Computed values

Q: What does r²SCAN+rVV10 give for methoxo(methyl)bis(methylcyclopentadienyl)hafnium adsorbed on a full inhibitor layer of pyridine (bound by pyridine → pyridine*; 2.5 per nm²), less one molecule per cell, on clean (0001) surface of ruthenium (supercell area of 1.57 nm²)?
A: The nearest-neighbor distance from the molecule's C to surface Ru is 2.25 Å, the height of the precursor's Hf relative to the undisturbed layer's topmost non-H atom is 2.3 Å and the net QTAIM (Bader) charge of the adsorbed species is -0.13 e.